Simulation summary

- (101̄0) Y₃RhIn₂Al₃ surface [P6̄2m], 6.2 Å thick: MGGAC (remark: doubtful) electronic DOS in a window of about ±0.2 eV centered on the Fermi energy 0.803 states/eV per atom